Calculated properties

PBEsol gives Cu1 Rb1 Te1 (P6_3/mmc, no. 194) a calculated E_g of 0.56 eV.